crystal, case, functional, remark, result
amorphous InGaZnO4 of low density (5.53 g/cm³), "O atom (bonded to 3 In and 1 Zn; 2.57 Å from the defect) at an O vacancy holding two H (charge 0; as two H on metals; the missing O was bonded to 4 In; nearest metals In at 2.1 Å, In at 2.3 Å, In at 2.3 Å, In at 2.5 Å and Zn at 3.5 Å)", LAK on r²SCAN geometries, such values missed their lab check; a learned potential made the glass; the structure isn't a minimum in HSE06, ¹⁷O quadrupolar coupling constant C_Q 2.92 MHz
bixbyite In2O3, "C_O–Va_O, charge +1, spin 1/2, about C1 symmetry, nucleus: In with 5 O at 2.12 to 2.23 Å and 1 C at 2.45 Å, 2.45 Å from the atom with the most spin", DFT-HSE06, this charge is never the stable one; the isotropic part lacks core polarization, indium-115 isotropic HFC constant 325 MHz; ¹¹⁵In dipolar hyperfine coupling T (A∥ = A_iso + 2T) 36.7 MHz